DFT results

Q: What does optB88-vdW//rev-vdW-DF2 give for the reaction Ru(EtCp)(dmpd)* → Ru(dmpd)* + (EtCp)* on Ru(0001) precovered with 7.5 CO per nm² (1.59 nm² cell, dmpd: 2,4-dimethylpentadienyl) (remark: the same calculation in rev-vdW-DF2 missed its lab check on clean surfaces' barriers; a lower path may have been missed; any barrier to entering the layer is left out; the saddle is mainly another motion than the bond's breaking)?
A: The TS energy vs. gas-phase reactant is -0.89 eV.